{"formula": "reduced-density amorphous InGaZnO4 (ρ = 5.24 g cm⁻³)", "case": "H atom (of a hydroxyl; nearest O at 0.967 and 2.70 Å; its O has Ga at 1.93 Å (which has 4 O), In at 2.36 Å (6 O), Zn at 2.44 Å (5 O)) at interstitial H (charge +1; as a hydroxyl; nearest metals Ga at 2.5 Å, Zn at 2.7 Å, In at 2.9 Å, Ga at 3.0 Å and In at 3.0 Å)", "xc": "DFT (r2SCAN)", "remark": "such values missed their lab check, which had only other elements; a learned potential made the glass", "²H quadrupolar coupling constant (C_Q) [MHz]": 0.301, "electric field gradient asymmetry parameter": 0.02}
{"formula": "amorphous SiO2 with 4.1 OH per nm²", "case": "reaction O-H* + RuCpEt(CO)2 → O-RuEt(CO)2* + CpH (RuCpEt(CO)2 = dicarbonyl(cyclopentadienyl)(ethyl)ruthenium) at a full inhibitor layer of (dimethylamino)trimethylsilane (bound by SiMe3(NMe2) + H* → SiC3H9* + C2H7N; 2.8 per nm²), 1.45 nm² cell, gas at 10 Pa", "xc": "transition-state theory on ωB97M-V//r2SCAN+rVV10", "remark": "not checked against measurements; a higher saddle may lie on the way; an unconfirmed saddle; one patch of a glass that a learned potential made; the separated products may be too high; the slab has a lower form; with estimated vibrations", "base-10 logarithm of the per-site net rate in s⁻¹ at 150 °C, assuming no competing reactions": -31.1, "base-10 logarithm of the per-site net rate in s⁻¹ at 250 °C, assuming no competing reactions": -25.5, "base-10 logarithm of the per-site net rate in s⁻¹ at 350 °C, assuming no competing reactions": -21.7}